According to r2SCAN+rVV10, Al-substituted polar orthorhombic Hf$_{0.5}$Zr$_{0.5}$O$_{2}$ with Al on 6.25% of cation sites and 1.56% of the O sites vacant to compensate it (ε = -2% (biaxial), (001) film, Hf$_{15}$Zr$_{15}$Al$_{2}$O$_{63}$ SQS supercell, uniform P reversal, oxygen moving across the cation planes via a Pbcm structure) (remark: not checked against measurements) has a switching barrier of 122.0 meV per formula unit, an energy of the reversed state relative to the start, with the dopants left in place of 14.5 meV per formula unit and a spontaneous polarization (half the charge switched along c) of 70.8 μC/cm².
At the r²SCAN level, polar orthorhombic (Pca21) HfO2 ((001) film at +3% biaxial strain, uniform polarization reversal with oxygen crossing the cation planes, through Pbcm) (remark: not checked against measurements) shows a switching barrier of 198.8 meV per formula unit and a spontaneous polarization (half the charge switched along c) of 76.4 μC/cm².
According to r²SCAN, magnesium- and titanium-codoped wurtzite Al$_{0.67}$Sc$_{0.33}$N, with 2.08% and 2.08% of cation sites occupied, respectively (zero stress, single Al$_{30}$Sc$_{16}$TiMgN$_{48}$ SQS, lowest-energy unconstrained switching path found, 48 f.u. reversed) (remark: not checked against measurements) has a switching barrier of 68.7 meV per formula unit.
At the r²SCAN level, scandium-doped wurtzite GaN (20.8% of cation sites) (stress-free, single Ga$_{38}$Sc$_{10}$N$_{48}$ special quasirandom structure, collective polarization reversal through the hexagonal-BN-like intermediate) (remark: not checked against measurements) shows a switching barrier of 313.9 meV per formula unit and an energy of the reversed state relative to the start, with the dopants left in place of 0.7 meV per formula unit.
At the PBEsol level, Hf$_{0.5}$Zr$_{0.5}$O$_{2}$ in the polar orthorhombic Pca2_1 structure with La replacing 3.12% and Al replacing 3.12% of the cations, charge-balanced by vacancies on 1.56% of the O sites (zero external stress, one special quasi-random Hf$_{15}$Zr$_{15}$LaAlO$_{63}$ cell, domain-wall-free switching with interchange of the spacer and polar layers) (remark: not checked against measurements; the band's highest image may be no saddle; another path to the same state is lower) shows a switching barrier of 83.1 meV per formula unit.
At the r2SCAN+rVV10 level, polar orthorhombic (Pca21) HfO2 with Be on 6.25% of the cation sites and compensating vacancies on 3.12% of the O sites (stress-free, one quasi-random Hf30Be2O62 cell, uniform polarization reversal through the tetragonal structure) (remark: not checked against measurements; the tetragonal structure is distorted) shows a switching barrier of 54.7 meV per formula unit, an energy of the reversed state relative to the start, with the dopants left in place of 30.2 meV per formula unit and a spontaneous polarization (half the charge switched along c) of 44.3 μC/cm².
According to r²SCAN, Ca-substituted polar orthorhombic HfO$_{2}$ with Ca on 3.12% of cation sites and 1.56% of the O sites vacant to compensate it (ε = -3% (biaxial), (111) film, Hf$_{31}$CaO$_{63}$ SQS supercell, uniform P reversal, spacer and polar layers trading places) (remark: not checked against measurements) has a switching barrier of 41.1 meV per formula unit, an energy of the reversed state relative to the start, with the dopants left in place of 31.7 meV per formula unit and a spontaneous polarization (half the charge switched along c) of 50.9 μC/cm².
According to r2SCAN+rVV10, polar orthorhombic (Pca21) Hf0.5Zr0.5O2 with Ti on 6.25% of the cation sites ((111) film at 0% biaxial strain, one quasi-random Hf15Zr15Ti2O64 cell, uniform polarization reversal with the polar and spacer layers swapping roles) (remark: not checked against measurements; another path to the same state is lower) has a switching barrier of 72.9 meV per formula unit.
At the r²SCAN level, scandium-doped wurtzite AlN (25% of cation sites) with dopants filling consecutive basal planes in turn (Al$_{36}$Sc$_{12}$N$_{48}$ cell relaxed to zero stress, P reversal in 48 f.u., lowest-energy path obtained with no constraints imposed) (remark: not checked against measurements) shows a switching barrier of 65.1 meV per formula unit.
At the r²SCAN level, lutetium-doped wurtzite AlN (33.3% of cation sites) ((0001) film, +1% biaxial strain, Al$_{32}$Lu$_{16}$N$_{48}$ SQS cell, homogeneous polarization switching via the h-BN-like structure) (remark: not checked against measurements) shows a switching barrier of 264.8 meV per formula unit, an energy of the reversed state relative to the start, with the dopants left in place of 1.7 meV per formula unit and a spontaneous polarization (half the charge switched along c) of 103.4 μC/cm².
At the LDA level, ZrO$_{2}$ in the polar orthorhombic Pca2_1 structure with Ga replacing 6.25% and Sc replacing 6.25% of the cations, charge-balanced by vacancies on 3.12% of the O sites (zero stress, single Zr$_{28}$Ga$_{2}$Sc$_{2}$O$_{62}$ SQS, lowest-energy unconstrained switching path found, 32 f.u. reversed) (remark: not checked against measurements; the polar phase is strongly distorted) shows a switching barrier of 42.4 meV per formula unit.
According to HSE06 on r2SCAN+rVV10 geometries, magnesium-doped wurtzite ZnO (66.7% of cation sites) ((0001) film, +2% biaxial strain, Mg$_{32}$Zn$_{16}$O$_{48}$ SQS cell, homogeneous polarization switching via the h-BN-like structure) (remark: not checked against measurements) has a switching barrier of 62.5 meV per formula unit.
According to r2SCAN+rVV10, Hf$_{0.5}$Zr$_{0.5}$O$_{2}$, polar orthorhombic Pca21 structure, O sublattice 1.56% vacant with no charge compensation (zero external stress, one special quasi-random Hf$_{16}$Zr$_{16}$O$_{63}$ cell, domain-wall-free switching with interchange of the spacer and polar layers) (remark: not checked against measurements) has a switching barrier of 61.1 meV per formula unit, an energy of the reversed state relative to the start, with the dopants left in place of 8.2 meV per formula unit and a spontaneous polarization (half the charge switched along c) of 54.3 μC/cm².
According to HSE06 on r2SCAN+rVV10 geometries, HfO$_{2}$ in the polar orthorhombic Pca2_1 structure with Si replacing 6.25% of the cations, the dopants filling adjacent (001) cation planes of the polar phase in turn (Hf$_{30}$Si$_{2}$O$_{64}$ cell relaxed to zero stress, P reversal in 32 f.u., lowest-energy path obtained with no constraints imposed) (remark: not checked against measurements) has a switching barrier of 19.5 meV per formula unit.
According to r2SCAN+rVV10, scandium-doped wurtzite GaN (33.3% of cation sites) with dopants filling consecutive basal planes in turn (Ga$_{32}$Sc$_{16}$N$_{48}$ cell relaxed to zero stress, P reversal in 48 f.u., lowest-energy path obtained with no constraints imposed) (remark: not checked against measurements) has a switching barrier of 78.3 meV per formula unit.
At the r²SCAN level, Si-doped wurtzite AlN with Si on 18.8% of cation sites and charge-compensating vacancies on 6.25% of cation sites (stress-free, single Al$_{36}$Si$_{9}$N$_{48}$ special quasirandom structure, collective polarization reversal through the hexagonal-BN-like intermediate) (remark: not checked against measurements) shows a switching barrier of 241.6 meV per formula unit, an energy of the reversed state relative to the start, with the dopants left in place of 12.7 meV per formula unit and a spontaneous polarization (half the charge switched along c) of 138.7 μC/cm².
At the r²SCAN level, Ce-doped polar orthorhombic ZrO$_{2}$ (Pca2₁) with Ce on 6.25% of cation sites (ε = 0% (biaxial), (111) film, Zr$_{30}$Ce$_{2}$O$_{64}$ SQS supercell, uniform P reversal, spacer and polar layers trading places) (remark: not checked against measurements) shows a switching barrier of 31.5 meV per formula unit, an energy of the reversed state relative to the start, with the dopants left in place of 0.0 meV per formula unit and a spontaneous polarization (half the charge switched along c) of 48.6 μC/cm².